DFT results

Calculations on Be on Ga's site next to a vacancy of Ga in wurtzite GaN in P63mc (charge -2, spin 1, about C1 symmetry, nucleus: Ga with 4 N at 1.92 to 1.99 Å, 3.74 Å from the atom with the most spin) with PBEsol on HSE06 geometries (remark: the isotropic part lacks core polarization) yield a ⁶⁹Ga isotropic hyperfine coupling of -38.5 MHz and a dipolar hyperfine coupling T(⁶⁹Ga) (A∥ = A_iso + 2T) of 0.64 MHz. With DD-PBE0 on HSE06 geometries, we obtain for antisite Ga on the As sublattice paired with Te at the As position in zincblende gallium arsenide (charge 0, spin 1/2, about Cs symmetry, nucleus: Ga with 3 As at 2.45 to 2.47 Å and 1 Ga at 2.56 Å, 2.56 Å from the atom with the most spin) (remark: the isotropic part lacks core polarization) a ⁶⁹Ga isotropic hyperfine coupling of 406 MHz and a dipolar hyperfine coupling T(⁶⁹Ga) (A∥ = A_iso + 2T) of 60.4 MHz. With PBEsol on HSE06 geometries, we obtain for C at the O position paired with Cl at the O position in beta-gallium(III) oxide (charge 0, spin 1/2, on the O site with 3 Ga at a mean 1.91 Å and the O site with 4 Ga at a mean 2.01 Å, about Cs symmetry, nucleus: Ga with 3 O at 1.84 to 1.88 Å and 1 C at 1.91 Å, 1.91 Å from the atom with the most spin) (remark: this charge is never the stable one; the isotropic part lacks core polarization) a ⁶⁹Ga isotropic hyperfine coupling of -118 MHz and a dipolar hyperfine coupling T(⁶⁹Ga) (A∥ = A_iso + 2T) of 5.99 MHz.